reaction Rh(C2H4)2(acac)* → Rh(C2H4)(acac)* + C2H4* on Rh(111) precovered with 23.5 B per nm², 1.57 nm² cell, acac: acetylacetonate by rev-vdW-DF2 (remark: the layer has a lower arrangement that the search missed; the surface itself rearranges; the search may have missed a lower arrangement of the layer) -> stretched Rh-C bond length in the TS geometry (bond breaking) 2.40 Å, modulus of the imaginary harmonic frequency of the transition structure on a rigid slab 20 cm^-1, net Bader charge of the adsorbate at the transition state -0.01 e, zero-point energy contribution to the forward activation barrier -0.03 eV